V3GaC (Cmcm) was studied in MACE-MPA-0 (machine-learned potential), where its minimum optical phonon frequency ω_min at the Γ point (imaginary modes negative) equals 107.9 cm-1.

Within MEAM (force field), FePt8 (I4/mmm) is found to have a minimum optical phonon frequency ω_min at the Γ point (imaginary modes negative) of 101.7 cm-1.

ZrTi3C2S2 (P3m1) was studied in PET-OMat-S (machine-learned potential), where its minimum optical phonon frequency ω_min at the Γ point (imaginary modes negative) equals 129.7 cm-1.

Ag3Cu (R-3m) was studied in EAM (force field), where its minimum optical phonon frequency ω_min at the Γ point (imaginary modes negative) equals 55.45 cm-1.